Calculated properties

Task: estimate the r2SCAN+rVV10 result for orthorhombic Sc3Bi2As [Fddd].
Answer: calculated band gap 0.0 eV

Q: What does r2SCAN+rVV10 give for tetragonal Tl4SeCl2 [I-42d]?
A: The mean Bader charge (Tl) is 0.60 e, the mean Bader charge (Se) is -0.94 e and the mean Bader charge (Cl) is -0.73 e.

Task: estimate the r²SCAN result for monoclinic La2Mg3Ni2In [Cm].
Answer: interband ε2 (0.5 eV) 61, interband ε2 (0.75 eV) 41, interband ε2 (1 eV) 30, interband ε2 (1.25 eV) 23, interband ε2 (1.5 eV) 24 and interband ε2 (2 eV) 27

Q: What does r²SCAN give for monoclinic Mg3In4Sn2 [C2/c]?
A: The plasma frequency is 5.86 eV, the rms Fermi velocity is 9.00 ×10⁵ m/s, the resistivity times mean free path is 13.8 ×10⁻¹⁶ Ω m², the lowest plasma frequency is 5.44 eV, the highest plasma frequency is 6.32 eV and the resistivity times mean free path along best axis is 12.2 ×10⁻¹⁶ Ω m².

Q: What does r2SCAN+rVV10 give for monoclinic C5H12ClNO [P2_1/c]?
A: The quadrupole coupling size (N) is 0.915 MHz, the highest NQR line (N) is 0.761 MHz, the field gradient Vzz (Cl) is -2.64 ×10²¹ V/m², the field gradient's asymmetry (Cl) is 0.70, the quadrupole coupling size (Cl) is 5.21 MHz and the highest NQR line (Cl) is 2.81 MHz.

Task: estimate the r²SCAN result for rhombohedral Ca3Ni6GaB2 [R-3m].
Answer: electrons per atom (filled shells, Ni 3d) 8.9, band centre from the Fermi level (filled shells, Ni 3d) -2.19 eV, electrons per atom (filled shells, Ga 4s) 1.4, band centre from the Fermi level (filled shells, Ga 4s) -6.81 eV, electrons per atom (filled shells, Ga 4p) 3.1 and band centre from the Fermi level (filled shells, Ga 4p) -2.45 eV

Q: What does r²SCAN give for NdAuSn [P63/mmc]?
A: The formation energy is -0.9 eV per atom.

Task: estimate the r2SCAN+rVV10 result for tetragonal Cs2CuCl7 [I4/mmm].
Answer: energy above hull 0.0 meV/atom, cohesive energy 2.79 eV/atom and density 3.37 g/cm³